DFT results

TaNbIr6 (space group P4/mmm) | r2SCAN | net moment: 0.00 μB/atom
Zr4C3 (space group #166) | r2SCAN | net moment: 0.00 μB/atom
CdMn3Se4 (space group #51) | r2SCAN+rVV10 | net moment: 0.00 μB/atom
CuIn3Te5 (space group #194) | r2SCAN+rVV10 | net moment: 0.00 μB/atom
GeSi3 (space group #12) | r2SCAN | net moment: 0.00 μB/atom
Sc2HfN (space group #194) | r2SCAN | net moment: 0.00 μB/atom
MgMo2Se7 (space group #4) | r2SCAN+rVV10 | net moment: 0.00 μB/atom
NiMnS2 (space group #187) | r2SCAN+rVV10 | net moment: 0.00 μB/atom
ThCuAsSe (space group #156) | r2SCAN | net moment: 0.00 μB/atom
SnRu2Se4 (space group #4) | r2SCAN+rVV10 | net moment: 0.00 μB/atom
ZnTi2GeS6 (space group #8) | r2SCAN+rVV10 | net moment: 0.00 μB/atom
YMgAuO3 (space group #12) | r2SCAN | net moment: 0.00 μB/atom
NiCuAg3 (space group #129) | r2SCAN (remark: the magnetic order is undecided) | net moment: 0.00 μB/atom
NaAl(SeO4)2 (space group #12) | r2SCAN | net moment: 0.00 μB/atom
AlVSeS3 (space group P21) | r2SCAN+rVV10 | net moment: 0.00 μB/atom
LaF (lanthanum monofluoride) (space group #164) | r2SCAN (remark: the magnetic order is undecided) | net moment: 0.06 μB/atom
BaSiBi (space group #63) | r2SCAN | net moment: 0.00 μB/atom
SrP2Se6 (space group #65) | r2SCAN | net moment: 0.00 μB/atom
Fe2AlS4 (space group #160) | r2SCAN (remark: the magnetic order is undecided) | net moment: 0.57 μB/atom
ScS2 (space group #14) | r2SCAN+rVV10 | net moment: 0.00 μB/atom
BeMn3O4 (space group #215) | r2SCAN+U | net moment: 0.00 μB/atom
La5RuPb3 (space group #193) | r2SCAN (remark: the magnetic order is undecided) | net moment: 0.05 μB/atom
NbFeCoGa (space group F-43m) | r2SCAN | net moment: 0.00 μB/atom
NaCuO (space group #139) | r2SCAN | net moment: 0.00 μB/atom
ThFe2GaC (space group #63) | r2SCAN | net moment: 0.00 μB/atom
MnCrRuO6 (space group #102) | r2SCAN+U | net moment: 0.33 μB/atom
MnCo2Rh (space group #216) | r2SCAN | net moment: 2.17 μB/atom
RuWO4N (space group #138) | r2SCAN+rVV10 | net moment: 0.00 μB/atom
Ni2FeF7 (space group #15) | r2SCAN+U | net moment: 0.00 μB/atom
MgNiGe3As4 (space group P1) | r2SCAN+rVV10 | net moment: 0.00 μB/atom
Fr2KSb (space group #31) | r2SCAN+rVV10 | net moment: 0.00 μB/atom
SrMo8O12 (space group #128) | r2SCAN | net moment: 0.00 μB/atom